Simulation summary

PBEsol+DMFT predicts that substitutional tin on the iridium site in L12 NbIr3 (1 in 24) has a largest persistent d-electron local moment in the paramagnet of 0.040 Bohr magnetons and a largest instantaneous d-shell magnetic moment of 1.694 Bohr magnetons. PBEsol+DMFT predicts that Ca3Co4Ga2 in C2/m has a largest persistent d-electron local moment in the paramagnet of 0.545 Bohr magnetons, a largest instantaneous d-shell magnetic moment of 1.449 Bohr magnetons and an effective mass enhancement of 1.999. PBEsol+DMFT gives a neutral sodium-on-molybdenum antisite defect in NaMoCl6 in #148 (32-atom cell) a largest persistent d-electron local moment in the paramagnet of 0.152 Bohr magnetons and a largest instantaneous d-shell magnetic moment of 1.736 Bohr magnetons. PBEsol+DMFT predicts that RhCu2Al4 in #65 has a largest persistent d-electron local moment in the paramagnet of 0.012 Bohr magnetons and a largest instantaneous d-shell magnetic moment of 1.091 Bohr magnetons. PBEsol+DMFT predicts that Ga substituting for Zn (next to 12 Zn) in VZn7 in Fm-3m (1 in 28) has a largest persistent d-electron local moment in the paramagnet of 1.621 Bohr magnetons and a largest instantaneous d-shell magnetic moment of 2.553 Bohr magnetons. PBEsol+DMFT predicts that a neutral Pd vacancy (next to 4 Fe and 8 Pd) in Fe2Pd7 in Fmmm (27-atom cell) has a largest persistent d-electron local moment in the paramagnet of 2.991 Bohr magnetons and a largest instantaneous d-shell magnetic moment of 3.100 Bohr magnetons. PBEsol+DMFT predicts that Ta2Co12AlGa in I4/mmm has a largest persistent d-electron local moment in the paramagnet of 0.807 Bohr magnetons, a largest instantaneous d-shell magnetic moment of 1.573 Bohr magnetons and an effective mass enhancement of 1.925. PBEsol+DMFT gives ZrTi4N2 in #166 a largest persistent d-electron local moment in the paramagnet of 0.174 Bohr magnetons and a largest instantaneous d-shell magnetic moment of 1.568 Bohr magnetons. PBEsol+DMFT predicts that MgCdCu2O4 in #65 has a largest persistent d-electron local moment in the paramagnet of 0.930 Bohr magnetons and a largest instantaneous d-shell magnetic moment of 0.966 Bohr magnetons. PBEsol+DMFT gives WCrMn4 in #216 a largest persistent d-electron local moment in the paramagnet of 0.871 Bohr magnetons and a largest instantaneous d-shell magnetic moment of 2.295 Bohr magnetons. PBEsol+DMFT predicts that substitutional arsenic on the selenium site (next to 1 Cr, 3 Na and 2 Sc) in Na2ScCrSe4 in #10 (1 in 16) has a largest persistent d-electron local moment in the paramagnet of 3.294 Bohr magnetons and a largest instantaneous d-shell magnetic moment of 3.488 Bohr magnetons. PBEsol+DMFT gives the (100) face of Fe3Pt in #139 (3.7 Å film) a largest persistent d-electron local moment in the paramagnet of 2.719 Bohr magnetons and a largest instantaneous d-shell magnetic moment of 2.871 Bohr magnetons.